| Formula | Symmetry | Case | Method | Remark | E_seg per B atom (bulk → relaxed cleavage surface, negative values weaken cohesion) [eV] | Change in relaxed work of separation ΔW_sep/W_sep,0 relative to the pure crystal [%] | Relaxed work of separation W_sep (both surfaces combined) [J/m²] |
|---|---|---|---|---|---|---|---|
| tantalum nitride | P-6m2 | (10-10) cleavage with B replacing N atoms at the fracture plane, WC-type, B at 2.95 atoms/nm² (1 per 4 primitive cells of the plane), neutral cell, cleavage between planes 1.70 Å apart, N outermost on one fracture face and Ta on the other | RPBE on rescaled r²SCAN geometries | not checked against measurements; may be of another magnetic state; the clean faces are a reconstruction, which may need heat to form | 0.23 | 3.7 | 3.02 |